tetragonal ScRu4Sn6(001) surface (space group I-42m, #121), t_film = 9.8 Å
functional: hybrid DFT (HSE06)
density of states within about 0.2 eV of the Fermi level: 0.425 states/eV per atom

tetragonal Zr2Sb(100) surface (space group I4/mmm, #139), t_film = 10.2 Å
functional: hybrid DFT (HSE06)
work function: 3.55 eV

orthorhombic ordered Mg0.4Cd0.6Se0.4Te0.6(100) surface (space group Imm2, #44), t_film = 8.9 Å
functional: r²SCAN+rVV10
remark: doubtful: the cells may differ in a second way, such as a distortion that only some of them made, so their differences needn't come from the stated change
electron affinity: 3.79 eV

In12GaSn3 (space group P4/mmm), neutral Ga interstitial, 32-atom cell
functional: DFT (r2SCAN)
density of states within about 0.4 eV of the Fermi level: 0.473 states/eV per atom

tetragonal La2Rh2Au (space group P4/mbm, #127)
functional: DFT-PBEsol
bulk modulus: 103 GPa

orthorhombic ScHf3Pt2(110) surface (space group Pmc21, #26), t_film = 7.9 Å
functional: DFT-PBEsol
computed band gap: 0.00 eV

tetragonal LaIr2GaGe(100) surface (space group P4/nmm, #129), t_film = 10.5 Å
functional: rev-vdW-DF2
remark: doubtful: it includes the strain energy of another functional's geometry
surface energy: 1.54 J/m²

hexagonal MoPt5 (space group P-62m, #189), neutral vacant Pt site (next to 2 Mo and 10 Pt), 36 atoms per supercell
functional: MGGAC
density of states within about 0.4 eV of the Fermi level: 0.915 states/eV per atom

Zr5Ru4Ni (space group P4/mmm), (110) surface, 9.1 Å film
functional: DFT (LDA)
work function: 3.88 eV

tetragonal CuFeSb (space group P4/nmm, #129)
functional: DFT-PBEsol
density of states within about 0.2 eV of the Fermi level: 0.535 states/eV per atom
spin polarisation near the Fermi level: -14.13 %
shear modulus (Hill average): 50.67 GPa
Young's modulus (Hill average): 132.9 GPa
elastic constant C11: 169.5 GPa
elastic constant C12: 101.2 GPa

orthorhombic Ni3Cu (space group Pmm2, #25), substitutional Pt impurity at the Ni site (site 1 of 3), 1 out of 24
functional: DFT-PBEsol
substitution energy: -0.22 eV

L12 VPd3, substitutional Ag impurity at the vanadium site, 1 out of 8
functional: r²SCAN+D3(BJ)-ATM
remark: doubtful
net spin moment of the cell: 9.086 μB

monoclinic Ti2CoIn(100) surface (space group C2/m, #12), t_film = 18.5 Å
functional: hybrid DFT (HSE06)
remark: doubtful: it includes the strain energy of another functional's geometry
surface energy: 1.74 J/m²

orthorhombic V3Mo2Sn (space group Cmmm, #65)
functional: DFT-PBEsol
formation energy: -0.08 eV per atom

hexagonal BaHfAs2 (space group P63/mmc, #194), neutral vacant Ba site, pure-element reservoirs, 32-atom supercell
functional: hybrid DFT (HSE06)
remark: doubtful: it includes the strain energy of another functional's geometry
formation energy: 3.82 eV

monoclinic CsSiTe3 (space group Cc, #9), neutral vacant Te site (site 4 of 6), pure-element reservoirs, 40-atom supercell
functional: DFT-PBEsol
formation energy: 1.28 eV

cubic AuAg3In8(111) surface (space group Pm-3m, #221), t_film = 11.4 Å
functional: HISS
remark: doubtful
density of states within about 0.2 eV of the Fermi level: 0.230 states/eV per atom

In3Ga2Te5 (space group I4/mmm), (100) surface, 8.6 Å film
functional: hybrid DFT (HSE06)
remark: doubtful
density of states within about 0.2 eV of the Fermi level: 0.257 states/eV per atom

BaCa2P2 (space group P-3m1)
functional: LMBJ
computed band gap: 2.19 eV

Ca2Au4AgAl3 (space group P-4m2), neutral Ca vacancy, 30-atom cell
functional: DFT (r2SCAN)
density of states within about 0.4 eV of the Fermi level: 0.396 states/eV per atom

tetragonal SrCu4As2 (space group P42/mnm, #136), substitutional Zn impurity at the Cu site, 1 out of 16
functional: DFT-PBEsol
substitution energy: 0.00 eV

wurtzite InAs (space group P63mc), Ag substituting for In, 1 in 18
functional: SCAN+rVV10
remark: doubtful: it includes the strain energy of another functional's geometry
substitution energy: 2.02 eV

monoclinic AsP (space group P21/m, #11), 2D sheet, layer count 2
functional: rVV10
cleavage energy: 0.38 J/m²

cubic HfFe4Pd (space group F-43m, #216), neutral Hf on the Pd site, 24 atoms per supercell
functional: PBEsol+DMFT
largest lasting moment of a d shell in the paramagnet: 1.492 μB
largest instantaneous moment of a d shell: 2.221 μB

triclinic La3Au3Zn8 (space group P-1, #2)
functional: DFT (r2SCAN)
density of states within about 0.4 eV of the Fermi level: 0.487 states/eV per atom

monoclinic ordered Sr2GaSi0.5Ge0.5N (space group Pm, #6)
functional: SCAN
remark: doubtful: it includes the strain energy of another functional's geometry
energy of mixing from Sr2GaGeN and Sr2GaSiN in the P21/m structure: 0.092 meV/atom

triclinic ordered Cd0.5Hg0.5Te0.125S0.875 (space group P1, #1)
functional: DFT (r2SCAN)
formation energy: -0.46 eV per atom

monoclinic GdNbO4, substitutional H impurity at the O site (4-fold site), 12.5% H substitution
functional: DFT-PBEsol
lattice constant a: 6.978 Å
lattice constant b: 11.01 Å
lattice constant c: 5.072 Å
mean distance from the doped site to its nearest neighbour: 1.921 Å
change in volume per atom: -0.087 %

hexagonal BaPtZn (space group P63/mmc, #194), neutral vacant Ba site, pure-element reservoirs, 24-atom supercell
functional: DFT (r2SCAN)
formation energy: 3.04 eV

CaInO2Cl (space group C2/m), neutral Cl vacancy, 30-atom cell, from the pure elements
functional: SevenNet-l3i5 (machine-learned potential)
formation energy: 2.82 eV

cubic AgCuAl6 (space group Fm-3m, #225), neutral interstitial O atom, pure-element reservoirs, 32-atom supercell
functional: r²SCAN+rVV10
remark: doubtful: it includes the strain energy of another functional's geometry
formation energy: -3.89 eV

orthorhombic ordered CdS0.5Te0.5(010) surface (space group Pmc21, #26), t_film = 22.5 Å
functional: DFT (r2SCAN)
surface energy: 0.28 J/m²